Calculated properties

With r²SCAN+D4, we obtain for TeClF₅ (#31) a D_calc of 3.33 g/cm3.
With r2SCAN, we obtain for Hf₃Nb₂Si₃ (#193) a D_calc of 9.59 g/cm3, an E_coh per atom of 6.56 eV/atom and a total density of states (TDOS) at E_F of 0.54 per eV per atom.
With r2SCAN, we obtain for Cs₂HgRhF₆ (#225) a D_calc of 6.21 g/cm3, an E_coh per atom of 3.44 eV/atom and a total density of states (TDOS) at E_F of 0.27 per eV per atom.
Calculations on Ag₃SbS₄ (#121) with r²SCAN+rVV10 yield a D_calc of 5.00 g/cm3 and an E_coh per atom of 3.23 eV/atom.
With r2SCAN, we obtain for NaPd2Tl (P63/mmc) a D_calc of 9.22 g/cm3, a decomposition energy (negative if stable) of 28 meV atom⁻¹ and a total density of states (TDOS) at E_F of 0.31 per eV per atom.
With PBE, we obtain for LiMnNiSn (#216) a D_calc of 6.93 g/cm3, a decomposition energy (negative if stable) of 43 meV atom⁻¹, an E_coh per atom of 3.56 eV/atom and a total density of states (TDOS) at E_F of 0.18 per eV per atom.
With r2SCAN, we obtain for AcMnO3 (Pm-3m) a D_calc of 8.81 g/cm3, an E_coh per atom of 6.07 eV/atom and a total density of states (TDOS) at E_F of 0.10 per eV per atom.
Calculations on K₂PuCl₆ (#12) with r²SCAN+rVV10 yield a D_calc of 3.38 g/cm3, a decomposition energy (negative if stable) of 9 meV atom⁻¹ and an E_coh per atom of 3.75 eV/atom.
Calculations on K₃Li₂AuTe₃ (#194) with PBE yield a D_calc of 4.08 g/cm3, a decomposition energy (negative if stable) of 29 meV atom⁻¹, an E_coh per atom of 2.71 eV/atom and a total density of states (TDOS) at E_F of 0.012 per eV per atom.
Calculations on Li7B2N4(N3) (Cm) with r2SCAN yield a D_calc of 1.55 g/cm3 and an E_coh per atom of 4.27 eV/atom.
Calculations on Na₃UN₃ (#221) with PBE yield a D_calc of 5.82 g/cm3, a decomposition energy (negative if stable) of 70 meV atom⁻¹ and an E_coh per atom of 4.14 eV/atom.
With r2SCAN, we obtain for Mn₂OsBe₃ (#194) a D_calc of 8.09 g/cm3, a decomposition energy (negative if stable) of 139 meV atom⁻¹, an E_coh per atom of 4.49 eV/atom and a total density of states (TDOS) at E_F of 0.48 per eV per atom.